DFT results

* triclinic CdCu₂SiS₂Se₂ [#1]: r²SCAN unit-cell parameter a 5.593 Å, unit-cell edge length b 5.602 Å, lattice parameter c 6.563 Å, ρ 4.914 g/cm^3, mean nearest-neighbour (NN) spacing 2.273 Å, average distance from Cd to its 4 nearest neighbors 2.609 Å
* rhombohedral copper chromium disulfide [#160], neutral Cr self-interstitial (Crᵢ), 28-atom cell, from the pure elements: GGA-PBEsol formation enthalpy 1.5 eV
* trigonal Ge₅C [#164], neutral Ge self-interstitial (Geᵢ), 36-atom cell, Ge-rich: SevenNet-l3i5 (machine-learned potential) (remark: doubtful: it relaxed to a cell whose proportions differ from the given one's by over 8%) formation enthalpy 1.1 eV
* hexagonal TiZr₂HfN₄ [#187]: GGA-PBEsol ΔH_f -1.8 eV/atom
* HfTiCr4 [F-43m], neutral Hf-on-Ti antisite, 24-atom cell, from the pure elements: SCAN (remark: doubtful: it includes the strain energy of another functional's geometry) formation enthalpy 0.0 eV
* tetragonal Hf₃Te₂ [#139], Ir-for-Hf substitution (Ir_Hf) (10-fold site), 1 in 15: MS0 density of electronic states g(E) within roughly 0.4 eV on either side of the Fermi level 0.528 states/eV per atom
* LaCrAs2 [R-3m], (11-20) surface, 4.0 Å film: HSE work function 3.8 eV
* tetragonal Al₂NiNb [#123], Si-for-Al substitution (Si_Al), 1 in 16: r2SCAN+rVV10 ΔE_sub 0.2 eV
* orthorhombic lanthana [#62]: GGA-PBEsol ΔH_f -3.4 eV/atom [measured: La2O3 (A-type, P-3m1): formation enthalpy = -3.7181 eV/atom (298 K)]
* rhombohedral HfBi₂SrS₆ [#146]: BEEF-vdW (remark: doubtful: it includes the strain energy of another functional's geometry) ΔH_f -1.1 eV/atom
* orthorhombic As₅P [#39], free-standing 2D crystal, 2 layers: rev-vdW-DF2 energy of cleavage 0.5 J/m^2
* α-PbO2-type germania [#60], P-for-Ge substitution (P_Ge), 1 in 8: DFT-LDA (remark: doubtful: it includes the strain energy of another functional's geometry) ΔE_sub 1.6 eV
* triclinic Pt₈LaCa₃ [#1], neutral vacant Pt site (Va_Pt) (site 4 of 4), 36-atom cell: r2SCAN+SOC density of electronic states g(E) within roughly 0.4 eV on either side of the Fermi level 0.561 states/eV per atom
* monoclinic SnPb₃Se₄(010) [#12], 10.7 Å film: DFT-LDA (remark: doubtful: it includes the strain energy of another functional's geometry) specific surface energy 0.6 J/m^2
* monoclinic Cd₂Mg₂TeSe₃ [#5]: MACE-MPA-0 (machine-learned potential) volume per atom 30 Å^3/atom
* orthorhombic AlPdY(001), 7.7 Å film: MS1 (remark: doubtful: it includes the strain energy of another functional's geometry) specific surface energy 1.5 J/m^2
* trigonal MoWV₂Te₈ [#156], Nb-for-Mo substitution (Nb_Mo), 1 in 4: rVV10 (remark: doubtful: the moment doesn't fit the electron count, so bands are partly filled on this k-mesh) calculated E_gap (HOMO-LUMO) 0.000 eV
* orthorhombic Al₅PAsSb₃(010) [#44], 8.4 Å film: HSE E_vac − E_VBM 5.2 eV
* trigonal Pt₂YSrP₂(112̄0) [#164], 8.2 Å film: DFT-LDA density of electronic states g(E) within roughly 0.2 eV on either side of the Fermi level 0.640 states/eV per atom
* tetragonal NiIr₂ [#139], Co-for-Ni substitution (Co_Ni), 1 in 9: SOGGA density of electronic states g(E) within roughly 0.4 eV on either side of the Fermi level 1.261 states/eV per atom, spin polarisation of the electronic states near the Fermi level -3.17 %, total magnetization of the cell 2.175 μB, maximum local spin moment 1.368 μB
* cubic lutetium trifluoride [#221], neutral H interstitial defect (Hᵢ), 32-atom cell: DD-r2SCANH (remark: doubtful: differences from other cells or methods may come from unequal k-meshes, smearings or other settings) maximum local spin moment 0.382 μB
* monoclinic ZrBaAs₂O₈ [#12]: r2SCAN+rVV10 calculated largest spacing between adjacent energy levels near the Fermi level 4.575 eV, calculated E_gap (HOMO-LUMO) 4.575 eV
* CsAuF6 [R-3], (11-20) surface, 11.9 Å film: PET-MAD-S 1.6+D3(BJ) (machine-learned potential) specific surface energy 0.2 J/m^2
* trigonal SrNa₂O₂ [#164]: MACE-MPA-0+D3(BJ) (machine-learned potential) volume per atom 15 Å^3/atom